Cd3HgSe4 (No. 115) / r2SCAN+rVV10 / E_form: -0.60 eV atom⁻¹
SrTbF5 (P21/c) / r²SCAN / E_form: -4.40 eV atom⁻¹
Cu5Sc5O13 (P1) / r²SCAN / E_form: -2.38 eV atom⁻¹
BTaW (No. 46) / r²SCAN / E_form: -0.46 eV atom⁻¹